First-principles data

compound	symmetry	case	method	remark	result
[Pb(SO₄)(H₂O)₃] in water	-	distorted seesaw, singlet, ligand bound by 1 sulfuryl O; ligand, in any protonation state: sulfate	ωB97M-V/SMD//B3LYP-D4 with no outer waters	-	intrinsic atomic orbital charge on Pb 1.38 e; intrinsic atomic orbital charge on the SO4 ligand -1.58 e; mean intrinsic atomic orbital charge per water ligand 0.07 e; intrinsic atomic orbital charge on the most positive H 0.422 e
InGaZnO₄ (amorphous, low density, 5.24 g/cm³)	-	Ga atom (neighbours O at 1.80, 1.83, 1.85 and 1.86 Å; nearest metal In at 2.98 Å; 4.4 Å from the defect) at an O vacancy (charge +1; the missing O was bonded to 2 Ga and 1 Zn; nearest metals Ga at 1.8 Å, Zn at 2.1 Å, Ga at 2.7 Å, Zn at 3.1 Å and Zn at 3.6 Å)	LAK on r²SCAN geometries	not checked against measurements; a learned potential made the glass; the isotropic part lacks core polarization; this form is never the stable one in HSE06	isotropic ⁶⁹Ga hyperfine coupling 64.6 MHz; principal ⁶⁹Ga hyperfine value (smallest in size) 61.6 MHz; principal ⁶⁹Ga hyperfine value (middle in size) 61.9 MHz; principal ⁶⁹Ga hyperfine value (largest in size) 70.3 MHz
C dangling bond (three Si back bonds) near the interface of SiO₂ with the polar faces of 4H-SiC	-	0.9 Å from the SiO₂/4H-SiC(0001̄) C-face interface (interface 2), on the 4H-SiC side	HSE	one site in one model	net spin moment (charge state +1) 0.00 μB; length of the C atom's shortest bond, to Si (charge state +1) 1.857 Å; intrinsic atomic orbital (IAO) charge of the C atom (charge state +1) -0.56 e
initially clean Si(100)-p(2×2) buckled-dimer surface with Cl at a coverage of 10.2 × 10¹⁴ cm⁻²	-	one impact of a neutral 25 eV Ar atom, incident along the normal, aimed at a point 0.1 Å from the highest atom, which is Cl, on a line that passes 0.10 Å from Cl 1.0 Å above the top and 1.68 Å from Si at the top, slab at 0 K, depths below the host's highest atom, negative above it	r²SCAN molecular dynamics	one trajectory, not a mean	depth of the projectile (at 86.1 fs) -2.11 Å; depth of the projectile (at 127 fs) -2.15 Å; depth of the projectile (at 211 fs) -2.27 Å; depth of the projectile (at 295 fs) -2.39 Å; depth of the projectile (at 337 fs) -2.47 Å; depth of the projectile (at 421 fs) -2.76 Å
Pd2Al3	P-3m1	interstitial C	PBEsol + defect scattering theory	not checked against measurements	residual resistivity in the dilute limit (averaged over directions) 30.9 μΩ cm per at.%
gaseous SrBr⁺	-	singlet, cation of: strontium monobromide	ωB97X-D3(BJ)	-	Sr-Br distance 2.588 Å
La,Gd-codoped polar orthorhombic (Pca2_1) HfO₂ with La on 3.12% and Gd on 3.12% of the cation sites and compensating vacancies on 1.56% of the O sites	-	all stresses relaxed to zero, one SQS model Hf₃₀LaGdO₆₃, homogeneous (not domain-wall) switching with polar and spacer layers swapped	r²SCAN	not checked against measurements; another path to the same state is lower	switching barrier 64.5 meV per formula unit
hydrolysis of Si(CH₂SiH₃)(OH)₂–NHSiH₃ (a cluster mimicking SiCN) at the Si–N bond promoted by H₃PO₄(aq)	-	3 additional explicit water molecules, 1 M etchant, associative mechanism	PBE0-D3(BJ)/SMD//B3LYP-D4	this method missed its lab check; in ωB97M-V/SMD it lies below a neighboring minimum, so is no barrier from that side	Gibbs energy of the second transition state relative to the separated reactants (H transfer, 25 °C) 25.0 kJ/mol
sulfur atom replacing tellurium in a free-standing 2H-MoTe₂ monolayer	-	-	HSE	a lower bound, as the guest's own compounds aren't counted; not checked against measurements	formation energy when neutral (Mo-rich, with S from α-S) -1.34 eV; formation energy when neutral (Te-rich, with S from α-S) -0.84 eV
bare Cu(110)	-	reaction aniline → NHPh* + H* (by N-H scission), 1.08 nm² cell, gas at 10 Pa	transition-state theory on r²SCAN+rVV10	this method missed its lab check on sticking probabilities	Arrhenius activation energy of the reaction from the adsorbed state (250 °C) 0.99 eV; log10 of the prefactor of the reaction from the adsorbed state in s⁻¹ (250 °C) 13.2; log10 of the rate constant of the reaction from the adsorbed state in s⁻¹ (250 °C) 3.7; log10 of the reverse rate constant in s⁻¹ (250 °C) 2.7; log10 of the reaction probability per collision (250 °C) 0.0
ionizing collision of an electron with a free AsOBr₂ molecule producing AsBr₂ + O⁺ + 2e	-	-	r²SCAN-D4//ωB97X-D3(BJ)	not checked against measurements	thermochemical threshold energy at 0 K 17.25 eV
yttrium	P6₃/mmc, no. 194	slip by 1/3[1̄21̄0] on the (101̄0) plane	r²SCAN	not checked against measurements	unstable stacking fault energy (relaxed only along the normal) 169 mJ/m²; fraction of the slip at the energy's maximum (relaxed only along the normal) 0.4; greatest restoring stress (relaxed only along the normal) 2.12 GPa
gas-phase reaction Al(Me-amd)Cl2 → Al(Me-amd)Cl + Cl	-	Me-amd: N,N'-dimethylacetamidinate	ωB97M-V//PBE0-D3(BJ) in PySCF	not checked against measurements	reaction enthalpy at 298 K 531.3 kJ/mol
bare Ru(0001) versus methylated amorphous SiO2 (a model of SiOCH), with 2.8 Si-CH3 and 1.4 OH per nm²	-	initial uptake of RuO4 after the inhibitor butylphosphonic acid (100 Pa; a layer with a one-molecule gap in each cell wherever it stays, which leaves SiOCH with none), precursor at 10 Pa	transition-state theory on optB88-vdW//r²SCAN+rVV10 (no better than guessing on published processes)	r2SCAN+rVV10 missed its lab check on sticking probabilities; first steps on ideal surfaces, not a film's selectivity; one patch of a glass that a learned potential made; the slab may have a lower form; this approach missed its lab check on selectivity; uptake on Ru(0001) is rough; uptake on SiOCH may be too low	log10 of the uptake rate on Ru(0001) over that on SiOCH (150 °C) 12.0; log10 of the uptake rate on Ru(0001) over that on SiOCH (250 °C) 10.5
second intermediate in the aqueous cleavage of the Si-N bond of Si(OSiH3)3-NHSiH3 (a cluster model of silicon oxynitride) by F⁻	-	3 further explicit waters, etchant at 1 mol/L, associative path; at this point: adduct	B3LYP-D4/C-PCM	-	Si-N distance (bond to the leaving group) 2.057 Å
a bilayer of H-WSTe (Te-W-S from the bottom) on WSe2 in AbA BaB stacking	-	sites lettered from the bottom, anions in capitals, strained to a common lattice	HSE06 on r²SCAN+rVV10 geometries	not checked against measurements	valence band maximum relative to the vacuum above (at Γ) -6.161 eV; share of the valence band maximum on layer 1 from the bottom 3 %; share of the valence band maximum on layer 2 from the bottom 97 %; conduction band minimum relative to the vacuum above (at K) -5.036 eV; share of the conduction band minimum on layer 1 from the bottom 100 %; share of the conduction band minimum on layer 2 from the bottom 0.00 %